Computed values

Q: What does r2SCAN+rVV10 give for an isolated O adatom on W(110)?
A: The nearest W neighbor distance in the transition-state geometry of the most favorable hop is 1.94 Å, the height h at the TS of the most favorable hop, above the top atom of the clean surface is 1.39 Å, the Bader charge at the saddle point for the most favorable hop is -1.10 e and the absolute Hirshfeld spin moment of the adatom at the saddle point of the easiest hop is 0.00 μB.